Simulation summary

Q: What does r²SCAN give for Ru(hcp)(0001) / a-TiN, about 15 Å, melt-quenched / Ru(hcp)(0001) (lowest-energy of 3 small samples, layers listed bottom to top, close-packed rows parallel) (remark: a learned potential made the glass)?
A: The Bader charge of interlayer Ti, averaged over atoms is 1.73 e and the Bader charge of interlayer N, averaged over atoms is -1.68 e.

Q: What does r²SCAN give for a melt-quenched TiN film of about 15 Å thickness between two fcc Cu(111) crystals (minimum-energy sample among 3 small ones, layers listed bottom up, close-packed directions aligned, leads in twin orientation) (remark: a learned potential made the glass; the film is partly ordered)?
A: The Bader charge of interlayer Ti, averaged over atoms is 1.75 e and the Bader charge of interlayer N, averaged over atoms is -1.69 e.

Task: estimate the r²SCAN result for the bcc Mo(110)/melt-quenched TiN/bcc Mo(110) junction with a TiN thickness of about 15 Å (lowest-energy of 3 small samples, layers listed bottom to top, close-packed rows parallel) (remark: a learned potential made the glass).
Answer: Bader charge of interlayer Ti, averaged over atoms 1.64 e and Bader charge of interlayer N, averaged over atoms -1.72 e

Task: estimate the r²SCAN result for the bcc W(110)/melt-quenched Ti$_3$SiN$_4$/bcc W(110) junction with a Ti$_3$SiN$_4$ thickness of about 10 Å (lowest-energy of 3 small samples, layers listed bottom to top, close-packed rows parallel) (remark: a learned potential made the glass).
Answer: Bader charge of interlayer Ti, averaged over atoms 1.72 e, Bader charge of interlayer N, averaged over atoms -1.79 e and Bader charge of interlayer Si, averaged over atoms 1.22 e